We ran r2SCAN with HSE06 band edges on Cl incorporated on the O sublattice (Cl_O) in tetragonal DyNbO4 (at the allowed chemical potentials that minimize its formation energy) and found that its formation energy (E_F = E_g/2) is 0.99 eV.
We ran r2SCAN with HSE06 band edges on Pb on the Nb site (Pb_Nb) in Pb2NbO2(SeO3)2Cl [#4] (at the allowed chemical potentials that minimize its formation energy) (remark: further charges may be stable) and found that its formation energy (E_F = E_g/2) is 2.41 eV.
When Y5AuTe4 [#87] is calculated with r2SCAN+rVV10, the zz component of the Au electric-field-gradient tensor in its principal axis system is -18.2 ×10²¹ V/m², the asymmetry parameter of the electric field gradient at Au is 0.00, the absolute value of the nuclear quadrupole coupling constant of gold is 241 MHz and the highest NQR transition frequency for Au is 121 MHz.
When CrCl3 [#12] is calculated with r2SCAN with spin–orbit coupling, the MCA constant is 0.00 MJ/m³ and the E_MAE is 0.00 meV per magnetic atom.
When beta-MgMoO4 [C2/m] (at 300 K) is calculated with DFT (r2SCAN), the lattice contribution to the thermal conductivity is 2.2 W/(m·K), the lattice thermal conductivity without isotope scattering is 2.2 W/(m·K), the κ_lat (grain size 100 nm) is 1.9 W/(m·K), the thermal diffusivity α (lattice only) is 0.98 mm²/s and the heat-capacity-weighted anharmonic phonon linewidth as a percentage of frequency is 3.2.
We ran DFT (r2SCAN) on Cr3B4 [#71] (remark: The state that began with all its spins parallel has moments of quite other sizes, and lies 28 meV per spin above this order in r2SCAN, which is far less than in the model. So its spins don't follow the model, and none of these values can be relied on) and found that its Curie-Weiss temperature θ_CW is -239 K.
When pyrochlore Hg2Ni2OF6 is calculated with r2SCAN+U, the absolute value of the nuclear quadrupole coupling constant of nickel is 0.629 MHz and the highest NQR transition frequency for Ni is 0.319 MHz.
We ran DFT (r2SCAN) on La8CoNiIr2 [#65] and found that its zz component of the Ir electric-field-gradient tensor in its principal axis system is -27.0 ×10²¹ V/m², its asymmetry parameter of the electric field gradient at Ir is 0.34, its absolute value of the nuclear quadrupole coupling constant of iridium is 532 MHz and its highest NQR transition frequency for Ir is 271 MHz.